{"compound": "monoclinic CsAgTeS3", "space_group": "P21/c", "method": "r²SCAN+rVV10", "field gradient Vzz (Te) [×10²¹ V/m²]": -35.4, "field gradient's asymmetry (Te)": 0.05}
{"compound": "orthorhombic Rb2LiPbBr5", "space_group": "Cmc21", "method": "r²SCAN+rVV10", "field gradient Vzz (Li) [×10²¹ V/m²]": 0.112, "field gradient's asymmetry (Li)": 0.28, "quadrupole coupling size (Li) [MHz]": 0.108, "highest NQR line (Li) [MHz]": 0.055, "field gradient Vzz (Pb) [×10²¹ V/m²]": -13.0, "field gradient's asymmetry (Pb)": 0.49}
{"compound": "tetragonal CsAcNb2O7", "space_group": "P4/mmm", "method": "r2SCAN", "field gradient Vzz (Nb) [×10²¹ V/m²]": -3.10, "field gradient's asymmetry (Nb)": 0.00, "quadrupole coupling size (Nb) [MHz]": 24.0, "highest NQR line (Nb) [MHz]": 4.00}
{"compound": "rhombohedral Pu2SeF4", "space_group": "R-3m", "method": "r²SCAN+U", "field gradient Vzz (Se) [×10²¹ V/m²]": 0.37, "field gradient's asymmetry (Se)": 0.00}
{"compound": "Zr4C3Sb", "space_group": "P63/mmc", "method": "r2SCAN", "field gradient Vzz (Sb) [×10²¹ V/m²]": -23.9, "field gradient's asymmetry (Sb)": 0.00, "quadrupole coupling size (Sb) [MHz]": 314, "highest NQR line (Sb) [MHz]": 94.1}
{"compound": "monoclinic Sc2WMn3", "space_group": "C2/m", "method": "r2SCAN", "field gradient Vzz (Sc) [×10²¹ V/m²]": 1.57, "field gradient's asymmetry (Sc)": 0.38, "quadrupole coupling size (Sc) [MHz]": 8.37, "highest NQR line (Sc) [MHz]": 1.77, "field gradient Vzz (W) [×10²¹ V/m²]": -14.5, "field gradient's asymmetry (W)": 0.41}
{"compound": "Au3ZnGa", "space_group": "P21/m", "method": "r2SCAN", "field gradient Vzz (Zn) [×10²¹ V/m²]": 5.30, "field gradient's asymmetry (Zn)": 0.12, "quadrupole coupling size (Zn) [MHz]": 15.6, "highest NQR line (Zn) [MHz]": 4.68, "field gradient Vzz (Ga) [×10²¹ V/m²]": 5.30, "field gradient's asymmetry (Ga)": 0.84}
{"compound": "NaIn2F7", "space_group": "Cmmm", "method": "r2SCAN", "field gradient Vzz (Na) [×10²¹ V/m²]": -0.52, "field gradient's asymmetry (Na)": 0.38, "quadrupole coupling size (Na) [MHz]": 1.31, "highest NQR line (Na) [MHz]": 0.673, "field gradient Vzz (In) [×10²¹ V/m²]": -2.20, "field gradient's asymmetry (In)": 0.96}
{"compound": "Ag2MgZr2F14", "space_group": "C2/m", "method": "r2SCAN", "field gradient Vzz (Zr) [×10²¹ V/m²]": -2.22, "field gradient's asymmetry (Zr)": 0.86, "quadrupole coupling size (Zr) [MHz]": 9.44, "highest NQR line (Zr) [MHz]": 2.55}
{"compound": "tetragonal FeInTeO6", "space_group": "P42nm", "method": "r²SCAN+U", "field gradient Vzz (Te) [×10²¹ V/m²]": -2.53, "field gradient's asymmetry (Te)": 0.49}
{"compound": "PdSnTe", "space_group": "Pbca", "method": "r2SCAN", "field gradient Vzz (Pd) [×10²¹ V/m²]": -1.51, "field gradient's asymmetry (Pd)": 0.71, "quadrupole coupling size (Pd) [MHz]": 24.1, "highest NQR line (Pd) [MHz]": 6.69, "field gradient Vzz (Sn) [×10²¹ V/m²]": 13.3, "field gradient's asymmetry (Sn)": 0.99}
{"compound": "tetragonal FrLiMgS2", "space_group": "I-4m2", "method": "r²SCAN+rVV10", "field gradient Vzz (Mg) [×10²¹ V/m²]": 1.02, "field gradient's asymmetry (Mg)": 0.00, "quadrupole coupling size (Mg) [MHz]": 4.91, "highest NQR line (Mg) [MHz]": 1.47, "field gradient Vzz (S) [×10²¹ V/m²]": 2.60, "field gradient's asymmetry (S)": 0.58}
{"compound": "trigonal TaBS", "space_group": "P-3m1", "method": "r²SCAN+rVV10", "field gradient Vzz (Ta) [×10²¹ V/m²]": -10.5, "field gradient's asymmetry (Ta)": 0.00, "quadrupole coupling size (Ta) [MHz]": 806, "highest NQR line (Ta) [MHz]": 173, "field gradient Vzz (B) [×10²¹ V/m²]": -0.39, "field gradient's asymmetry (B)": 0.00}
{"compound": "tetragonal TcPt3", "space_group": "I4/mmm", "method": "r2SCAN", "field gradient Vzz (Tc) [×10²¹ V/m²]": 2.70, "field gradient's asymmetry (Tc)": 0.23, "quadrupole coupling size (Tc) [MHz]": 8.41, "highest NQR line (Tc) [MHz]": 1.40}
{"compound": "orthorhombic Ti3IrN", "space_group": "Cmcm", "method": "r2SCAN", "field gradient Vzz (N) [×10²¹ V/m²]": -0.40, "field gradient's asymmetry (N)": 0.75, "quadrupole coupling size (N) [MHz]": 0.200, "highest NQR line (N) [MHz]": 0.188}
{"compound": "triclinic KGaSi3O8", "space_group": "P-1", "method": "r2SCAN", "field gradient Vzz (K) [×10²¹ V/m²]": 1.89, "field gradient's asymmetry (K)": 0.93, "quadrupole coupling size (K) [MHz]": 2.75, "highest NQR line (K) [MHz]": 1.56, "field gradient Vzz (Ga) [×10²¹ V/m²]": -2.77, "field gradient's asymmetry (Ga)": 0.50}
{"compound": "trigonal LiAgPbCl6", "space_group": "P-31c", "method": "r²SCAN+rVV10", "field gradient Vzz (Pb) [×10²¹ V/m²]": 1.63, "field gradient's asymmetry (Pb)": 0.00, "field gradient Vzz (Cl) [×10²¹ V/m²]": 18.3, "field gradient's asymmetry (Cl)": 0.46, "quadrupole coupling size (Cl) [MHz]": 36.1, "highest NQR line (Cl) [MHz]": 18.7}
{"compound": "hexagonal Ba5InAl5", "space_group": "P-6m2", "method": "r2SCAN", "field gradient Vzz (In) [×10²¹ V/m²]": -4.43, "field gradient's asymmetry (In)": 0.00, "quadrupole coupling size (In) [MHz]": 82.6, "highest NQR line (In) [MHz]": 13.8}
{"compound": "orthorhombic V12AlSn3", "space_group": "Pmmm", "method": "r2SCAN", "field gradient Vzz (Al) [×10²¹ V/m²]": -0.63, "field gradient's asymmetry (Al)": 0.85, "quadrupole coupling size (Al) [MHz]": 2.25, "highest NQR line (Al) [MHz]": 0.609}
{"compound": "Ir4Sn3Ge", "space_group": "Pm", "method": "r2SCAN", "field gradient Vzz (Ge) [×10²¹ V/m²]": 4.92, "field gradient's asymmetry (Ge)": 0.10, "quadrupole coupling size (Ge) [MHz]": 23.3, "highest NQR line (Ge) [MHz]": 3.88}
{"compound": "monoclinic Ra2SnTe2S2", "space_group": "P21/m", "method": "r²SCAN+rVV10", "field gradient Vzz (Sn) [×10²¹ V/m²]": -1.87, "field gradient's asymmetry (Sn)": 0.68, "field gradient Vzz (S) [×10²¹ V/m²]": 12.0, "field gradient's asymmetry (S)": 0.09, "quadrupole coupling size (S) [MHz]": 20.1, "highest NQR line (S) [MHz]": 10.1}
{"compound": "monoclinic HfZrTiNi4As4", "space_group": "Pm", "method": "r2SCAN", "field gradient Vzz (Hf) [×10²¹ V/m²]": -8.33, "field gradient's asymmetry (Hf)": 0.61, "quadrupole coupling size (Hf) [MHz]": 679, "highest NQR line (Hf) [MHz]": 140, "field gradient Vzz (Zr) [×10²¹ V/m²]": 5.55, "field gradient's asymmetry (Zr)": 1}
{"compound": "W2Rh", "space_group": "I4/mmm", "method": "r2SCAN", "field gradient Vzz (W) [×10²¹ V/m²]": -4.23, "field gradient's asymmetry (W)": 0.00, "field gradient Vzz (Rh) [×10²¹ V/m²]": -3.22, "field gradient's asymmetry (Rh)": 0.00}
{"compound": "Ti4VRh3", "space_group": "I4/mmm", "method": "r2SCAN", "field gradient Vzz (Ti) [×10²¹ V/m²]": 0.32, "field gradient's asymmetry (Ti)": 0.61, "quadrupole coupling size (Ti) [MHz]": 1.93, "highest NQR line (Ti) [MHz]": 0.398, "field gradient Vzz (V) [×10²¹ V/m²]": 1.17, "field gradient's asymmetry (V)": 0.00}